Simulation summary

- InScO3 (P63/mmc, no. 194): r²SCAN lowest optical phonon at the zone centre (negative if imaginary) 72.16 cm⁻¹
- Si3Ge7 (R3m, no. 160): GFN1-xTB (tight binding) (remark: without LO-TO splitting) top optical phonon 323 cm-1